DFT results

* orthorhombic RbMnGeO4 (space group Pna21): PBE+U volume 16.4 Å³ per atom
* tetragonal Sc2MnAuC (space group P4/mmm): PET-OMat-S (machine-learned potential) (remark: not the ground state) volume 15.5 Å³ per atom